DFT results

formula  space group  system  theory  atomic volume [Å3/atom]
A15 Mo3Ge  Pm-3n  -  LDA  15
AlCuTi₂  Cmmm  pressurized to 4 GPa  EAM (force field)  15
BrCl₄Na₅  R3̄m  -  PBEsol  23
InMg₂Mn  Fm3̄m  -  r2SCAN  20
YCoGe5  P4/mmm  -  PET-OMat-S (machine-learned potential)  18
Eu3Ni6Al2  Im-3m  -  PBE+U  17
NiO₆PdPt₂  Cmmm  -  PBE+U  11
Al₂As₂InSb  Imm2  -3% uniaxial strain parallel to [001]  MACE-MPA-0 (machine-learned potential)  27
Ta2NbMoSe8  Imm2  +2.4% biaxial strain in the (010) plane  PBE+D3(BJ)  22
Ge₃Ni₄Si  Pm  under biaxial strain of +1% in the (010) plane  PBE  13
Al₄AsP₃  Amm2  -  MACE-MPA-0+D3(BJ) (machine-learned potential)  21
GaSn₁₁  Cm  under biaxial strain of -0.8% in the (001) plane  PBEsol  26